We ran r²SCAN+rVV10 on hexagonal Se2 Sn1 Zn1 [P-6m2] and found that its electron band mass is 0.60 m₀. When rhombohedral Bi1 Sb1 Se3 [R3m] is calculated with r²SCAN+D4, the electron band mass is 0.15 m₀. We ran DFT-PBE on Pb2ZrTiO6 [I4/m] (remark: doubtful) and found that its electron band mass is 0.84 m₀. We ran DFT-PBE on orthorhombic In1 N3 Y2 [Immm] and found that its electron band mass is 0.37 m₀. When BaSrTi2O6 [Amm2] (-1.5% uniaxial strain along [001]) is calculated with DFT-PBE, the electron band mass is 0.63 m₀. We ran DFT-PBEsol on rhombohedral RbGeI3 [R3m] and found that its electron band mass is 0.14 m₀. We ran DFT-PBEsol on rhombohedral Al2 O6 Sn1 Sr1 [R32] and found that its electron band mass is 0.24 m₀. We ran GLLB-SC on monoclinic I4 Pd1 Pt1 [Pc] (remark: doubtful) and found that its electron band mass is 0.53 m₀.